First-principles data

Ba2PdO2F2 (space group I4/mmm) by DFT-r2SCAN → maximum local magnetic moment 0.09 μ_B, saturation magnetisation μ_0M_s 0.02 T, unsigned degree of spin polarisation at EF 43 %
Pb2NiF6 (space group I4/mmm) by DFT-r2SCAN → maximum local magnetic moment 1.68 μ_B, saturation magnetisation μ_0M_s 0.00 T, energy of the lowest non-ferromagnetic order relative to the ferromagnetic state -88 meV per magnetic atom
Cr2NCl (space group Pna21) by DFT-r2SCAN → maximum local magnetic moment 3.00 μ_B, saturation magnetisation μ_0M_s 1.36 T, unsigned degree of spin polarisation at EF 100 %, energy of the lowest non-ferromagnetic order relative to the ferromagnetic state 60.9 meV per magnetic atom
Sr2EuBiO6 (space group R-3) by r²SCAN+rVV10 (remark: the magnetic order is undecided) → maximum local magnetic moment 5.91 μ_B, saturation magnetisation μ_0M_s 0.46 T, energy of the lowest non-ferromagnetic order relative to the ferromagnetic state 1 meV per magnetic atom
RbFePdF6 (space group F-43m) by r²SCAN+U → maximum local magnetic moment 4.02 μ_B, saturation magnetisation μ_0M_s 0.25 T, energy of the lowest non-ferromagnetic order relative to the ferromagnetic state 69 meV per magnetic atom
CsFeTiO4 (space group Cc) by DFT-r2SCAN → maximum local magnetic moment 3.51 μ_B, saturation magnetisation μ_0M_s 0.00 T, energy of the lowest non-ferromagnetic order relative to the ferromagnetic state -297 meV per magnetic atom
Fe2AlO4 (space group Imma) by r²SCAN+U → maximum local magnetic moment 3.99 μ_B, saturation magnetisation μ_0M_s 0.00 T, energy of the lowest non-ferromagnetic order relative to the ferromagnetic state -1 meV per magnetic atom
Mn4FePt5 (space group P4/mmm) by DFT-r2SCAN → maximum local magnetic moment 4.04 μ_B, saturation magnetisation μ_0M_s 0.00 T, unsigned degree of spin polarisation at EF 0.0 %, energy of the lowest non-ferromagnetic order relative to the ferromagnetic state -172 meV per magnetic atom
KZnCrO3 (space group R3m) by DFT-r2SCAN (remark: the magnetic order is undecided) → maximum local magnetic moment 2.50 μ_B, saturation magnetisation μ_0M_s 0.49 T, energy of the lowest non-ferromagnetic order relative to the ferromagnetic state 0.0 meV per magnetic atom
Cd2NiO4 (space group Fd-3m) by DFT-r2SCAN (remark: the magnetic order is undecided) → maximum local magnetic moment 1.97 μ_B, saturation magnetisation μ_0M_s 0.53 T, unsigned degree of spin polarisation at EF 100 %, energy of the lowest non-ferromagnetic order relative to the ferromagnetic state 0.0 meV per magnetic atom
MnRhIr (space group P4/mmm) by DFT-r2SCAN (remark: the magnetic order is undecided) → maximum local magnetic moment 3.66 μ_B, saturation magnetisation μ_0M_s 0.16 T, unsigned degree of spin polarisation at EF 13 %, energy of the lowest non-ferromagnetic order relative to the ferromagnetic state -319 meV per magnetic atom
Li3Mo3O8 (space group R3m) by DFT-r2SCAN → maximum local magnetic moment 0.23 μ_B, saturation magnetisation μ_0M_s 0.00 T
Ra2FeMoO6 (space group P63mc) by DFT-r2SCAN (remark: the magnetic order is undecided) → maximum local magnetic moment 3.60 μ_B, saturation magnetisation μ_0M_s 0.33 T, energy of the lowest non-ferromagnetic order relative to the ferromagnetic state 1 meV per magnetic atom
Rb2OsNbO6 (space group P-6m2) by DFT-r2SCAN → maximum local magnetic moment 1.16 μ_B, saturation magnetisation μ_0M_s 0.00 T, energy of the lowest non-ferromagnetic order relative to the ferromagnetic state -190 meV per magnetic atom
CsCuF3 (space group I4/mcm) by DFT-HSE06 → maximum local magnetic moment 0.79 μ_B, saturation magnetisation μ_0M_s 0.00 T
ordered MnRh2Se1.5S2.5 (space group Cm) by DFT-r2SCAN → maximum local magnetic moment 4.07 μ_B, saturation magnetisation μ_0M_s 0.00 T, energy of the lowest non-ferromagnetic order relative to the ferromagnetic state -68 meV per magnetic atom
Cs5GdO3S (space group P1) by DFT-PBE → maximum local magnetic moment 6.71 μ_B, saturation magnetisation μ_0M_s 0.23 T, energy of the lowest non-ferromagnetic order relative to the ferromagnetic state 0.0 meV per magnetic atom
scandium sesquichloride (space group P6322) by DFT-r2SCAN (remark: the magnetic order is undecided) → maximum local magnetic moment 0.23 μ_B, saturation magnetisation μ_0M_s 0.00 T, unsigned degree of spin polarisation at EF 81 %, energy of the lowest non-ferromagnetic order relative to the ferromagnetic state 2 meV per magnetic atom
MnGeO2 (space group C2/c) by r²SCAN+U → maximum local magnetic moment 4.04 μ_B, saturation magnetisation μ_0M_s 0.00 T, energy of the lowest non-ferromagnetic order relative to the ferromagnetic state -25 meV per magnetic atom
CeAuGa (space group Imm2) by DFT-r2SCAN → maximum local magnetic moment 1.03 μ_B, saturation magnetisation μ_0M_s 0.19 T, unsigned degree of spin polarisation at EF 34 %, energy of the lowest non-ferromagnetic order relative to the ferromagnetic state 1 meV per magnetic atom
CePd3Ga2 (space group P6/mmm) by DFT-PBE → maximum local magnetic moment 1.01 μ_B, saturation magnetisation μ_0M_s 0.12 T, unsigned degree of spin polarisation at EF 76 %
Ca3CoTc4O12 (space group Pm) by r²SCAN+U → maximum local magnetic moment 2.55 μ_B
CoFeSiO4 (space group Cmc21) by r²SCAN+U → maximum local magnetic moment 3.46 μ_B, saturation magnetisation μ_0M_s 0.00 T, energy of the lowest non-ferromagnetic order relative to the ferromagnetic state -3 meV per magnetic atom
CoVReO7 (space group Cmc21) by r²SCAN+U (remark: the magnetic order is undecided) → maximum local magnetic moment 2.55 μ_B, saturation magnetisation μ_0M_s 0.19 T, energy of the lowest non-ferromagnetic order relative to the ferromagnetic state 0.0 meV per magnetic atom